First-principles data

At the scalar-relativistic Hartree-Fock level, the isolated neutral H–Na diatomic system (lowest potential curve found, separated-atom asymptote set to zero) (remark: not checked against measurements) shows an E<sub>int</sub> at R = 1.2 Å of 2.039 eV, an E<sub>int</sub> at R = 1.3 Å of 0.993 eV and an E<sub>int</sub> at R = 1.4 Å of 0.252 eV.
At the transition-state theory on r2SCAN+rVV10 level, the reaction [C4H9S]* + Hf(NMe2)4 → NMe2* + [C4H9S]Hf(NMe2)3 (Hf(NMe2)4 = tetrakis(dimethylamido)hafnium) at a full inhibitor layer of butanethiol (bound by BuSH → C4H9S* + H*; 0.7 per nm²) on dehydrated amorphous SiO<sub>2</sub> with 1.4 free OH groups per nm² and strained, exposed Si atoms (surface cell area 1.45 nm², p = 10 Pa) (remark: not checked against measurements; an unconfirmed saddle; one patch of a glass that a learned potential made; the slab has a lower form; with estimated vibrations) shows a log₁₀ of the Arrhenius prefactor for the surface reaction starting from the adsorbed state, in s⁻¹, at 250 °C of 13.1 and a log10 k<sub>fwd</sub> (k<sub>fwd</sub> in s⁻¹, adsorbed reactant) at 250 °C of -3.5.
At the r2SCAN level, Gd substituting for Zr in orthorhombic lead zirconium oxide (PbZrO<sub>3</sub>) (Pbam, orthorhombic) (remark: this charge state isn't settled) shows a d<sub>min</sub>(Gd–O), q = +1 of 2.20 Å, a displacement of Gd from the lattice site in charge state +1 of 0.07 Å, a d<sub>min</sub>(Gd–O), q = -1 of 2.20 Å and a displacement of Gd from the lattice site in charge state -1 of 0.04 Å.
At the ωB97X-D3(BJ) level, gaseous ZrEtCl3⁺ (doublet, cation of: trichloro(ethyl)zirconium) shows a zero-point energy E<sub>ZP</sub> of 1.796 eV.
At the r2SCAN+rVV10 level, a 6-atom Ni cluster on Mo(110) (lowest heaped or upright form) shows a d<sub>min</sub>(Ni-Ni) in the cluster of 2.27 Å, a d<sub>min</sub> to surface Mo of 2.33 Å, a total Bader charge of the cluster of -1.67 e, a cluster-projected net spin moment, Hirshfeld scheme of 1.3 Bohr magnetons and an adhesion energy of the cluster to the support, without cluster relaxation energy (positive = attractive) of 15.41 eV.
According to r2SCAN, an O atom (bonded to 3 Ga; 3.76 Å from the defect) at an O vacancy holding one H (charge -1; as H on metal; the missing O was bonded to 3 In and 1 Ga; nearest metals Ga at 2.0 Å, Ga at 2.2 Å, In at 2.3 Å, In at 2.3 Å and In at 2.9 Å) in amorphous InGaZnO4 (remark: such values missed their lab check; a learned potential made the glass; metals trap two of the electrons, and in HSE06 such forms are almost never as stable as charge +1; includes a lasting rearrangement of the glass) has an oxygen-17 quadrupolar coupling C_Q of 5.85 MHz and a η<sub>Q</sub> of 0.40.
At the RPBE//rev-vdW-DF2 level, the (100) surface of PdAl (P213) (outer planes as cut: AlPd/AlPd/Pd/Al at depths of 0.0/1.0/2.4/2.5 Å) (remark: not checked against measurements) shows an E<sub>surf</sub> of 1.22 J/m^2.
According to scalar-relativistic r2SCAN, the isolated neutral O–Hg diatomic system (lowest electronic state found, interaction energy divided by the bare nuclear Coulomb repulsion) (remark: not checked against measurements) has an interatomic screening function at 1.8 Å separation of -3.84e-05 and an interatomic screening function at 2 Å separation of -0.000123.
At the PBEsol level, hexagonal niobium digermanide (NbGe<sub>2</sub>) (P6<sub>2</sub>22, hexagonal) (geometry optimized at the r²SCAN level) shows a ballistic conductance per unit area across the (0001) plane of 0.405 ×10¹⁵ S/m², a ballistic conductance per unit area across the (10-10) plane of 0.415 ×10¹⁵ S/m², a ballistic conductance per unit area across the (11-20) plane of 0.428 ×10¹⁵ S/m² and a ballistic conductance per unit area across the (10-11) plane of 0.434 ×10¹⁵ S/m².
At the CCSD(T)//ωB97X-D3(BJ) level, the gas-phase ion-pair formation e⁻ + RuCl2(CO) → RuCl2⁻ + CO⁺ + e⁻ (remark: not checked against measurements) shows a thermodynamic threshold energy at 0 K of 12.54 eV.
According to transition-state theory on rev-vdW-DF2//r2SCAN+rVV10, the reaction HfCp(NMe2)3 → C11H22HfN3* + H* (by C-H scission; HfCp(NMe2)3 = (cyclopentadienyl)tris(dimethylamido)hafnium) at a full inhibitor layer of hexafluoroacetylacetone (enol) (bound by Hhfac → C5HO2F6* + ½ H2; 2.5 per nm²) on pristine Ru(0001) (surface cell area 1.57 nm², p = 10 Pa) (remark: not checked against measurements; a product has no bond to the surface, and might desorb; an unconfirmed saddle; assumes that the H is carried off; the inhibitors move aside, over an unknown barrier; with estimated vibrations) has a log10 of the site-normalised net rate (s⁻¹) at 150 °C, parallel reactions not considered of -6.4, a log10 of the site-normalised net rate (s⁻¹) at 250 °C, parallel reactions not considered of -6.5 and a log10 of the site-normalised net rate (s⁻¹) at 350 °C, parallel reactions not considered of -6.6.
At the TASK on r2SCAN geometries level, cubic SiC (3C, F-43m) doped with 7.6×10²⁰ cm⁻³ Al (1.56% of the C sites) (neutral dopants arranged periodically, fixed undoped r2SCAN cell, without spin-orbit interaction) (remark: not checked against measurements; one dopant per cell can't show mixed charge states) shows a free-carrier-to-dopant ratio n<sub>free</sub>/N<sub>dop</sub> (carriers in host bands) of 0.00.
At the ωB97M-V//r2SCAN+rVV10 level, (cyclopentadienyl)trimethoxohafnium adsorbed on amorphous Si<sub>3</sub>N<sub>4</sub> film surface with NH<sub>2</sub> and NH site densities of 4.3 and 4.3 nm⁻², respectively (lateral cell area: 1.16 nm²) (remark: not checked against measurements; one patch of a glass that a learned potential made; the slab has a lower form) shows an adsorption energy for molecular (undissociated) adsorption, negative if favorable of -1.46 eV.
According to r2SCAN+rVV10, one Ar atom in BPSG with an atomic ratio B:P:Si = 3:2:14 (modeled as Si<sub>28</sub>B<sub>6</sub>P<sub>4</sub>O<sub>75</sub>) (at one cell's bottleneck, in a ring of 5 Si, 3 B, 2 P and 10 O atoms, centred 1.95 Å from the nearest atom of the undisturbed glass, closest contact Ar to B 2.56 Å) (remark: not checked against measurements; the glass is a bond-switching model) has a permeation barrier (highest point on the lowest-barrier path through the glass, relative to the free gas) of 1.15 eV, an activation energy for diffusion, from the most stable site to the top of the easiest path through the glass of 1.41 eV and a ZPE-corrected minus uncorrected permeation barrier of 0.02 eV.
At the optB88-vdW//r2SCAN+rVV10 level, the reaction C4H11OSi* + H* → C4H12OSi at a full inhibitor layer of butylsilane (bound by SiH3(nBu) + H* → SiC4H11* + H2; 2.7 per nm²) on amorphous Al2O3 with 7.2 OH per nm² (1.11 nm² cell) (remark: r2SCAN+rVV10 missed its lab check on layers' densities and losses; one patch of a glass that a learned potential made; the reference surface relaxed to a lower form; the slab has a lower form) shows an activation energy of 0.42 eV, a reaction energy before product desorption of 0.28 eV, a reaction energy including product desorption of 1.84 eV and an E<sub>des</sub> of the gaseous product of 1.56 eV.
According to r2SCAN, the (221)/[1-10] STGB in C11b WSi<sub>2</sub> (remark: not checked against measurements) has a GB energy of 1.883 J/m^2 and an interface excess volume per area of 0.21 Å.
At the r2SCAN+rVV10 level, wurtzite GaN with In on 8.33% of the cation sites ((0001) film at -2% biaxial strain, one quasi-random Ga44In4N48 cell, single domain) (remark: not checked against measurements) shows an elastic stiffness constant C<sub>11</sub> of 380 GPa, an elastic stiffness constant C<sub>12</sub> of 164 GPa, an elastic stiffness constant C<sub>13</sub> of 109 GPa, an elastic stiffness constant C<sub>33</sub> of 426 GPa and an elastic stiffness constant C<sub>44</sub> of 87 GPa.
According to r2SCAN with HSE06 band edges, Mo substituting for Ta in B-tantalum(V) oxide (C2/c, monoclinic) (remark: not converged with the cell's size; less sure for a partly filled d or f shell; a charge may not be stable; the host's gap is unsure) has a (3−/2−) charge transition level above the VBM of 4.56 eV and a (3−/2−) charge transition level below the CBM of 0.18 eV.
At the r2SCAN on r2SCAN+rVV10 geometries level, a free-standing (111) film of 5 cation layers cut from monoclinic (P21/c) Hf0.5Zr0.5O2 (Hf and Zr in alternate planes, with 3 H2O taken up on each face per 49 Å² cell) (remark: the same calculation in r2SCAN+rVV10 missed its lab check) shows an E<sub>surf</sub> (mean of both faces, relative to the crystal and free H2O at 0 K) of 0.04 J/m^2 and a reaction energy per H<sub>2</sub>O taken up by the bare film (negative if exothermic) of -1.402 eV.
According to ωB97M(2)//PBE0-D3(BJ), the gas-phase reaction SeMe(OiPr) → SeMe + OiPr (remark: not checked against measurements) has an enthalpy of bond dissociation at 298 K of 236.2 kJ mol⁻¹.
According to r2SCAN+rVV10, the Ru/o-HfO<sub>2</sub>/Ru stack in short circuit ((111)-oriented Pca2_1 film, (0001)-oriented metal) (4 cation planes thick, hcp Ru strained to fit the film, abrupt single-domain model, polarization counted from cubic fluorite, at the interface that the polarization points toward) (remark: not checked against measurements) has an areal density of O(film)–Ru(electrode) contacts of 6.7 per nm², a smallest interatomic separation between film-side O and electrode-side Ru of 2.05 Å, an average O–Ru contact length (O in the film, Ru in the electrode) of 2.10 Å, an areal density of Hf(film)–Ru(electrode) contacts of 31.2 per nm², a smallest interatomic separation between film-side Hf and electrode-side Ru of 2.95 Å and an average Hf–Ru contact length (Hf in the film, Ru in the electrode) of 3.34 Å.
According to PBEsol ΔSCF on HSE06 geometries, a C atom (bonded to 4 Si at 1.74 to 1.84 Å; 2.2 Å from the defect's centre; 1.8 Å into the 4H-SiC from the interface at the Si face (0001) of 4H-SiC) at a C dangling bond (backed by three Si, a C adatom over a second-layer C) (charge 0; spin moment 1 μB; 0.4 Å into the amorphous SiO2 from the interface at the Si face (0001) of 4H-SiC) in a stack of 4H-SiC with SiO<sub>2</sub> films on its polar faces (model 2) (remark: atoms' shifts narrowly missed their lab check; one small model of the interface) has a C 1s initial-state shift referenced to the same atom without the defect of 0.43 eV and a final-state contribution to the C 1s core-level shift relative to the same atom without the defect of -0.12 eV.
At the LAK on r2SCAN geometries level, an O atom (neighbours Ga at 1.90 Å (which has 4 O), Ga at 1.90 Å (4 O), Ga at 1.95 Å (3 O); 2.99 Å from the defect) at an O vacancy (charge +1; the missing O was bonded to 2 Ga and 1 Zn; nearest metals Ga at 1.5 Å, Zn at 2.3 Å, Ga at 2.4 Å, Ga at 3.0 Å and Ga at 3.1 Å) in amorphous Ga-Zn-O with Ga:Zn = 2:1 (remark: not checked against measurements; a learned potential made the glass; this form is never the stable one in HSE06) shows a ¹⁷O isotropic hyperfine coupling constant of -78.1 MHz, a ¹⁷O hyperfine tensor eigenvalue closest to zero of -68.2 MHz, an intermediate-magnitude principal value of the ¹⁷O hyperfine tensor of -68.3 MHz and a ¹⁷O hyperfine coupling A<sub>zz</sub> (largest-magnitude principal value) of -97.9 MHz.
At the PBEsol ΔSCF on r2SCAN+rVV10 geometries level, a C atom (in C5O5W; bonded to O and W; one of 5 alike) of reacted W(CO)6 (split into C5O5W (on Si) and CO (on Si)) on bare Si(100), with buckled dimers (p(2×2)) (coverage 0.85 per nm²) (remark: its lab check passed, but had no case like this; other products may be lower; less sure, as electrons probably drifted into a level that the hole pulls down) shows an E<sub>B</sub>(C 1s) (adsorbate-free surface E<sub>vac</sub> = 0, calibrated to one experimental line) of 291.69 eV.